First-principles data

1. calcium manganese oxide (CaMn2O4) [Pnma, orthorhombic], ion: Ca, by: vacancy, directions: 1: a search for hops corrected in HSE06 (with a learned potential, which alone relaxed some or all structures) migration barrier for Ca by vacancies along the easiest path, by HSE06 0.48 eV